First-principles data

rVV10 predicts that In2Te2BrI in Cm, monoclinic has a m_e* of 0.22 m_e.
WC gives CuCNTe in R3m, rhombohedral a m_e* of 0.86 m_e.
DFT-PBEsol predicts that CaZnSi2N4 in I-4 has a m_e* of 0.34 m_e.
r2SCAN+rVV10 predicts that TlSnGaF6 in P3, trigonal has a m_e* of 0.73 m_e.
optB88-vdW gives NaTlCdS2 in C2/m, monoclinic a m_e* of 0.24 m_e.
DFT-PBEsol predicts that rock-salt NaBr (ε_[110] = -1%, uniaxial) has a m_e* of 0.31 m_e.
DFT-r2SCAN gives AlIn3S2Se4 in P1, triclinic a m_e* of 0.21 m_e.
DFT-PBEsol predicts that FrYTe2 in P6_3/mmc, hexagonal has a m_e* of 0.44 m_e.
DFT (LDA) predicts that LiSrBi in P63/mmc has a m_e* of 0.34 m_e.
GLLB-SC gives CaSr2As2 in P-3m1, trigonal a m_e* of 0.46 m_e.
DFT-PBEsol predicts that Cs3RbO4 in C2, monoclinic has a m_e* of 1.34 m_e.
DFT-r2SCAN predicts that SrMgTl2Cl6 in R-3, rhombohedral (remark: doubtful) has a m_e* of 0.70 m_e.
PBEsol+D3(BJ) predicts that AuAlS2 in R-3m, rhombohedral has a m_e* of 0.30 m_e.
DFT-r2SCAN predicts that Zn2Cd3SSe4 in Imm2, orthorhombic has a m_e* of 0.12 m_e.
optB88-vdW predicts that Sr2PtH4 in I4/mmm has a m_e* of 0.39 m_e.
DFT-PBEsol gives BaCaMo2O8 in I-4, tetragonal (remark: doubtful) a m_e* of 2.24 m_e.